DFT results

K2Zn2Be2Si3O11 (#74)
functional: r2SCAN
mean phonon frequency (K): 128 cm-1
mean phonon frequency (Zn): 186 cm-1
mean phonon frequency (Be): 657 cm-1
mean phonon frequency (Si): 601 cm-1
mean phonon frequency (O): 502 cm-1

Cs2NaMn(CN)6 (#14)
functional: r2SCAN
mean phonon frequency (Cs): 44 cm-1
mean phonon frequency (Na): 180 cm-1
mean phonon frequency (Mn): 306 cm-1
mean phonon frequency (C): 676 cm-1
mean phonon frequency (N): 491 cm-1

eta-carbide-type Ti3Cu3O
functional: r2SCAN
mean phonon frequency (Ti): 217 cm-1
mean phonon frequency (Cu): 177 cm-1
mean phonon frequency (O): 447 cm-1

ordered Ga0.8Al0.2Sb (#160)
functional: r²SCAN+rVV10
mean phonon frequency (Ga): 165 cm-1
mean phonon frequency (Al): 286 cm-1
mean phonon frequency (Sb): 128 cm-1

La2MoSiO8 (#14)
functional: r2SCAN
mean phonon frequency (La): 129 cm-1
mean phonon frequency (Mo): 285 cm-1
mean phonon frequency (Si): 573 cm-1
mean phonon frequency (O): 442 cm-1

BaCo2Sn2O7 (#12)
functional: r²SCAN+U
mean phonon frequency (Ba): 102 cm-1
mean phonon frequency (Co): 206 cm-1
mean phonon frequency (Sn): 214 cm-1
mean phonon frequency (O): 398 cm-1

KMgTiCl6 (#15)
functional: r²SCAN+U+rVV10
mean phonon frequency (K): 113 cm-1
mean phonon frequency (Mg): 238 cm-1
mean phonon frequency (Ti): 228 cm-1
mean phonon frequency (Cl): 166 cm-1

CsSH (#87)
functional: r²SCAN+rVV10
mean phonon frequency (Cs): 56 cm-1
mean phonon frequency (H): 1146 cm-1
mean phonon frequency (S): 145 cm-1

rock-salt YSb (#225)
functional: r²SCAN+rVV10
mean phonon frequency (Y): 134 cm-1
mean phonon frequency (Sb): 119 cm-1

Zr6Pt7Al16 (#225)
functional: r2SCAN
mean phonon frequency (Zr): 159 cm-1
mean phonon frequency (Pt): 110 cm-1
mean phonon frequency (Al): 293 cm-1

K3GdSi2O7 (#193)
functional: r2SCAN
mean phonon frequency (K): 123 cm-1
mean phonon frequency (Gd): 146 cm-1
mean phonon frequency (Si): 593 cm-1
mean phonon frequency (O): 445 cm-1

SrBiCuSe3 (#11)
functional: r²SCAN+rVV10
mean phonon frequency (Sr): 105 cm-1
mean phonon frequency (Bi): 76 cm-1
mean phonon frequency (Cu): 99 cm-1
mean phonon frequency (Se): 127 cm-1

AgAlGeSe4 (I-4)
functional: r²SCAN+rVV10
mean phonon frequency (Ag): 78 cm-1
mean phonon frequency (Al): 312 cm-1
mean phonon frequency (Ge): 198 cm-1
mean phonon frequency (Se): 148 cm-1

Cu2CdGeSe2S2 (#42)
functional: r2SCAN
mean phonon frequency (Cu): 114 cm-1
mean phonon frequency (Cd): 96 cm-1
mean phonon frequency (Ge): 196 cm-1
mean phonon frequency (Se): 159 cm-1
mean phonon frequency (S): 261 cm-1

Y3RuO7 (#38)
functional: r2SCAN
mean phonon frequency (Y): 177 cm-1
mean phonon frequency (Ru): 268 cm-1
mean phonon frequency (O): 415 cm-1

KNiIO6 (P312)
functional: r2SCAN
mean phonon frequency (K): 125 cm-1
mean phonon frequency (Ni): 363 cm-1
mean phonon frequency (I): 263 cm-1
mean phonon frequency (O): 476 cm-1

CuAlTeSe (#9)
functional: r2SCAN
mean phonon frequency (Cu): 117 cm-1
mean phonon frequency (Al): 292 cm-1
mean phonon frequency (Te): 119 cm-1
mean phonon frequency (Se): 156 cm-1

GaSe (P-6m2)
functional: r²SCAN+rVV10
mean phonon frequency (Ga): 173 cm-1
mean phonon frequency (Se): 155 cm-1

Ce2N2Se (#164)
functional: r2SCAN
mean phonon frequency (Ce): 149 cm-1
mean phonon frequency (N): 393 cm-1
mean phonon frequency (Se): 133 cm-1

MgGaF6 (#225)
functional: r2SCAN
mean phonon frequency: 258 cm-1
Debye temperature of the mean phonon frequency: 495 K
widest phonon gap: 122 cm-1
zero point energy: 48.0 meV/atom
isochoric specific heat at 298 K: 0.819 J/(g K)

ErRhSi (#62)
functional: r2SCAN
mean phonon frequency (Er): 108 cm-1
mean phonon frequency (Rh): 141 cm-1
mean phonon frequency (Si): 293 cm-1

monoclinic double perovskite Lu2NiMnO6
functional: r²SCAN+U
mean phonon frequency (Lu): 130 cm-1
mean phonon frequency (Ni): 241 cm-1
mean phonon frequency (Mn): 355 cm-1
mean phonon frequency (O): 447 cm-1

InAlO3 (#148)
functional: r2SCAN
mean phonon frequency (In): 180 cm-1
mean phonon frequency (Al): 403 cm-1
mean phonon frequency (O): 479 cm-1

MnGa2Te3S (P1)
functional: r²SCAN+rVV10
mean phonon frequency (Mn): 156 cm-1
mean phonon frequency (Ga): 165 cm-1
mean phonon frequency (Te): 107 cm-1
mean phonon frequency (S): 239 cm-1